{"compound": "Ti4TaN5", "space_group": "I4/m", "method": "DFT-r2SCAN", "total magnetic moment per atom [μ_B/atom]": 0.00}
{"compound": "Sc10Ge3Te3", "space_group": "P-62m", "method": "Meep, on r²SCAN", "wire-grid polarisation extinction ratio for 365 nm light [dB]": 24.3, "WGP transmission T (λ = 365 nm) [%]": 65}
{"compound": "germanium ditelluride (GeTe2)", "space_group": "I-42d", "method": "HSE06+D3", "theoretical direct band gap [eV]": 1.00, "volumetric mass density [g/cm3]": 5.86, "energy above the convex hull of competing phases [meV/atom]": 53}
{"compound": "Ca3Au4", "space_group": "R-3", "method": "r²SCAN+rVV10", "bandwidth of hyperbolic dispersion [eV]": 0.00, "C*": 1, "color coordinate L*": 80, "CIELAB a*": 1, "CIELAB yellow-blue coordinate b*": 1, "minimum ħω_p over polarizations [eV]": 3.49}